{"compound": "Bi₄TeS₅", "space_group": "C2/m", "method": "r²SCAN+rVV10", "calculated band gap [eV]": 0.82}
{"compound": "Ag₂HgSiTe₄", "space_group": "I4̄", "method": "HSE06 hybrid DFT", "calculated band gap [eV]": 1.16}